Simulation summary

When GaMn2Ti in Fm-3m (-2.4% (001) biaxial strain) is calculated with DFT-r2SCAN (remark: doubtful), the magnetic moment is 1.15 μB/atom.

We ran DFT-HSE06 on HfTiGeSi3 in C2 and found that its volume is 15.4 Å³/atom.

We ran DFT-HSE06 on AgSrO2 in C2/m and found that its formation energy is -1.46 eV/atom.

We ran DFT-PBEsol on chalcopyrite AlAgTe2 (uniaxial strain ∥ [110]: -0.8%) (remark: without LO-TO splitting) and found that its highest zone-center phonon is 313 cm-1.

We ran DFT (LDA) on PbSb2S4 in R-3m and found that its volume is 23.5 Å³/atom.

When Ca3ZnAl3Ga2 in P-62m (on the lattice of Ca3ZnAl3Sn2) is calculated with DFT-r2SCAN, the resistivity from phonons at 300 K (in the basal plane) is 59.92 μΩ cm, the resistivity from phonons at 300 K (along c) is 34.70 μΩ cm, the electron-phonon coupling constant λ is 0.483 and the electrons' mean free path at 300 K is 4.802 nm.

When ZrTiMoPd in F-43m (on the lattice of ZrTiMoCu) is calculated with MS-PBEl, the density of states within about 0.2 eV of the Fermi level is 0.435 states/eV per atom and the mean Fermi velocity is 3.843 10⁵ m/s.

When BeZn3N2O in P4/mmm is calculated with SevenNet-0 (machine-learned potential), the formation energy is -0.47 eV/atom.